Calculated properties

According to PBEsol ΔSCF on r²SCAN+rVV10 geometries, a surface Ni atom (bonded to H and 4 Si, and to Si of the adsorbate; 0.1 Å above the adsorbate-free surface's top heavy atom) beside reacted trisilylamine (split into H7NSi3 (on Ni and Si), H (on Si) and H (on Ni)) on clean (010) face of orthorhombic NiSi (Pnma, shortest axis b) (coverage 0.89 × 10¹⁴ cm⁻²) (remark: its lab check passed, but had no case like this; the thin slab distorts; the surface is metastable, as it has a lower form; other products may be lower) has a Ni 2p3/2 CLS relative to the substrate component of -0.47 eV.